Simulation summary

Compound	System	Theory	Remark	Bader charge of O (ground state) [e]	Bader charge of O (with the core hole, counting its charge) [e]	Adsorbate's gain of Bader electrons with the core hole (which overstates the charge transfer)
hydroxylated m-HfO2(-111) slab with 2.3 singly coordinated and 2.3 bridge-bonded OH groups per nm² of surface	O atom (bonded to C, and to Hf of the surface; O-C 1.27 Å, O-surface Hf 2.26 Å) of intact adsorbed Co(CO)3(NO), coverage = 0.76/nm2	r²SCAN on r²SCAN+rVV10 geometries	a bond of the surface opens	-1.24	-0.74	0.27